Within DD-PBE0 on HSE06 geometries, interstitial Cr (Cr_i) in diamond cubic elemental silicon (space group No. 227) (charge +1, spin 5/2, about Td symmetry, nucleus: Si with 4 Si at 2.33 to 2.35 Å, 4.8 Å from the atom with the most spin, mean of 4 alike) (remark: the isotropic part lacks core polarization) is found to have an isotropic ²⁹Si hyperfine coupling a of -3.55 MHz and an axial ²⁹Si hyperfine coupling b (A∥ = a + 2b) of -0.34 MHz.
Mg on Si's site in 4H-SiC (space group P63mc) (4H polytype, charge 0, spin 1, on the quasi-cubic site of Si, about Cs symmetry, nucleus: Si with 4 C at 1.85 to 1.90 Å, 3.76 Å from the atom with the most spin, mean of 2 alike) was studied in DD-PBE0 on HSE06 geometries (remark: the isotropic part lacks core polarization), where its isotropic ²⁹Si hyperfine coupling a equals 12.1 MHz and its axial ²⁹Si hyperfine coupling b (A∥ = a + 2b) equals -0.97 MHz.